First-principles data

Formula & Case & Method & Remark & Shortest bond from adsorbate Ta to surface O [Å] & Shortest bond from adsorbate N to surface Al [Å] & Largest change in Ta-N bond length on adsorption [Å] & Largest change in C-N bond length on adsorption [Å] & Largest change in C-H bond length on adsorption [Å] \\
\hline
Ta(NMe2)5 adsorbed on amorphous Al2O3 with 7.2 OH per nm² & non-dissociative adsorption, θ = 0.45 nm⁻² & r2SCAN+rVV10 & partly dissociated, with a bond stretched by over 18%; one small patch, and a learned potential made the glass; the surface is metastable, as it has a lower form; at best metastable, as a reacted form is lower in r2SCAN+rVV10; a bond of the surface opens & 2.10 & 2.00 & 0.388 & 0.022 & -0.016 \\